HSE06 predicts that a (10$\bar{1}$1) slab of ULi$_{6}$O$_{6}$ (space group R$\bar{3}$m) (5.2 Å film) has an E$_{vac}$ − E$_{VBM}$ of 5.67 eV.
r2SCAN predicts that a (11$\bar{2}$0) slab of CuSrSb (space group P6$_{3}$/mmc) (8.9 Å film) has an E$_{vac}$ − E$_{VBM}$ of 3.71 eV.
HSE06 predicts that a (110) slab of Zn$_{2}$Ag$_{3}$F$_{8}$ (space group C2/m) (11.1 Å film) has an E$_{vac}$ − E$_{VBM}$ of 8.14 eV.
LDA predicts that a (010) slab of InBi$_{3}$S$_{6}$ (space group P2$_{1}$/m) (4.0 Å film) has an E$_{vac}$ − E$_{VBM}$ of 5.60 eV.
r2SCAN predicts that a (110) slab of antifluorite Mg$_{2}$Ge (11.2 Å film) has an E$_{vac}$ − E$_{VBM}$ of 4.04 eV.
TM predicts that a (100) slab of ZnSr$_{2}$NAs (space group P2$_{1}$/m) (13.0 Å film) has an E$_{vac}$ − E$_{VBM}$ of 2.15 eV.
TM gives the (100) surface of Sn2Te5 (space group C2/m) (5.8 Å film) an E$_{vac}$ − E$_{VBM}$ of 4.66 eV.
HSE06 predicts that a (11$\bar{2}$0) slab of ZrSrPI (space group R3m) (4.0 Å film) (remark: doubtful: this k-mesh is coarse for a metal) has an E$_{vac}$ − E$_{VBM}$ of 2.78 eV.